Computed values

Ag₄MgNi₃O₈ (space group R-3m), (10-11)-oriented surface, slab: large
functional: BEEF-vdW, on RPBE's structures
O adsorption energy (BEEF-vdW): 2.82 eV
BEEF-vdW-computed energy of adsorption for OOH: 3.61 eV
difference in adsorption energies (O minus OOH) at the BEEF-vdW level: -0.79 eV

Pd₆Au₃In (space group R-3m), (0001)-oriented surface
functional: BEEF-vdW, on RPBE's structures
O adsorption energy (BEEF-vdW): 1.39 eV
BEEF-vdW-computed energy of adsorption for OH: 0.76 eV
difference in adsorption energies (O minus OH) at the BEEF-vdW level: 0.63 eV